trigonal Nd6CO7 (space group P312, #149); r2SCAN; shear elastic modulus: 37 GPa; elastic modulus (E): 99 GPa
Be3CrO6 (space group P-421m); r2SCAN+rVV10; shear elastic modulus: 53 GPa; elastic modulus (E): 128 GPa
α-MnAs; r2SCAN+rVV10; shear elastic modulus: 47 GPa; elastic modulus (E): 115 GPa
monoclinic TiGe2Si9N16 (space group Pm, #6); r2SCAN; shear elastic modulus: 106 GPa; elastic modulus (E): 276 GPa
Th6Pd16In7 (space group Fm-3m); r2SCAN; shear elastic modulus: 35 GPa; elastic modulus (E): 96 GPa
monoclinic Hg2ZnTe3 (space group Cc, #9); r2SCAN+rVV10; shear elastic modulus: 17 GPa; elastic modulus (E): 44 GPa
orthorhombic MgMnAuTe6 (space group Pca21, #29); r2SCAN; shear elastic modulus: 17 GPa; elastic modulus (E): 46 GPa
Co3Pt (space group Pm-3m); r2SCAN; shear elastic modulus: 101 GPa; elastic modulus (E): 260 GPa
hexagonal Re2RuN (space group P-6m2, #187); r2SCAN; shear elastic modulus: 205 GPa; elastic modulus (E): 526 GPa
LiSrCaMg2ScN4 (space group P21/m); r2SCAN; shear elastic modulus: 66 GPa; elastic modulus (E): 163 GPa
tetragonal Cu2MoO4 (space group P4/nbm, #125); r2SCAN+U; shear elastic modulus: 18 GPa; elastic modulus (E): 50 GPa
orthorhombic NbV3O10 (space group Pmn21, #31); r2SCAN; shear elastic modulus: 27 GPa; elastic modulus (E): 66 GPa